Simulation summary

According to r²SCAN, Pd6Sn2P in P-62m has a cell volume per atom of 16 A^3/atom.
At the r2SCAN+U level, Cu2Ti3Sb(PO4)6 in R3 shows a cell volume per atom of 13 A^3/atom.
According to r²SCAN, Y3Ni4P4 in Immm has a cell volume per atom of 15 A^3/atom.
At the r²SCAN level, Y2Ir2Zn3 in C2/m shows a cell volume per atom of 18 A^3/atom.
According to r²SCAN, Pd3Au2Sn8 in Cmmm has a cell volume per atom of 23 A^3/atom.
At the r²SCAN level, AgIn6Ga3 in P21/c shows a cell volume per atom of 23 A^3/atom.
According to r²SCAN, KInCl2F2 in P4/mmm has a cell volume per atom of 24 A^3/atom.
According to r²SCAN, MgTi3Pd12 in P4/mmm has a cell volume per atom of 15 A^3/atom.
At the r²SCAN level, CaZnOS in Cmc21 shows a cell volume per atom of 18 A^3/atom.
According to r2SCAN+rVV10, CsI5 in Cmcm has a cell volume per atom of 46 A^3/atom.
At the r²SCAN level, Ti5MoPt4 in P4/mmm shows a cell volume per atom of 16 A^3/atom.
According to r²SCAN, Ba6PtZn2 in P21/c has a cell volume per atom of 46 A^3/atom.